First-principles data

Sn replacing Ga (Sn$_{\mathrm{Ga}}$) (site 1 of 8) in ordered GaTe$_{0.125}$Se$_{0.5}$S$_{0.375}$ [P3m1, trigonal] (1/24 substitution) was studied in r²SCAN+D3(BJ) (remark: doubtful), where its calculated largest gap near E$_F$ equals 0.324 eV and its calculated gap between the highest occupied and lowest unoccupied levels equals 0.000 eV. strontium magnesium iridium oxide (SrMgIrO$_6$) [P312, trigonal] was studied in DFT-r2SCAN, where its a equals 5.207 Å, its unit cell dimension c equals 5.294 Å, its density equals 5.345 g/cm³, its mean distance to the closest neighbouring atom equals 1.957 Å and its shortest nearest-neighbor distance equals 1.865 Å. A (010) slab of GaAl$_3$BAs$_5$ [Imm2, orthorhombic] (film thickness 7.7 Å) was studied in DFT-PBEsol, where its surface formation energy equals 0.74 J/m^2. Sr$_6$Au$_9$Ag$_3$Al$_{10}$Cd$_2$ [P2, monoclinic] (pair in the far arrangement) was studied in DFT-r2SCAN, where its a equals 6.383 Å, its b equals 10.62 Å, its unit cell dimension c equals 10.19 Å and its shortest Cd–Cd distance equals 6.590 Å.